DFT results

spinel magnesium orthosilicate; PBE; lowest ω_opt(Γ) (< 0 if imaginary): 196.2 cm-1; one-third of the trace of the high-frequency dielectric tensor: 3.040; directionally averaged long-wavelength refractive index: 1.744; birefringence (ne − no): 0.000; vs lab value: Mg2SiO4 (forsterite, Pnma): size of the birefringence = 0.035 (at 589 nm, gamma minus alpha); Mg2SiO4 (orthorhombic, Pnma): refractive index = 1.65 (at 589 nm)